Computed values

| compound | space group | functional | remark | top zone-centre optical mode [cm-1] |
|---|---|---|---|---|
| LiAu$_3$ | P4/mmm, tetragonal | HSE06 hybrid DFT | without LO-TO splitting | 373 |